DFT results

- Sr2Pd4ZnSi3 (space group P-4m2): HSE06 formation enthalpy -0.77 eV atom⁻¹
- Hf3Rh5 (space group Pbam): PBEsol B_0 215 GPa